First-principles data

PW91 predicts that the wurtzite ZnTe (10-10) surface in P63mc, No. 186 (3.8 Å thick film) (remark: doubtful: it includes the strain energy of another functional's geometry) has a surface energy of 0.18 J/m2. In the lab, ZnTe (F-43m) shows a surface energy of 0.56 J/m² ((110) face, fracture energy, fracture experiments).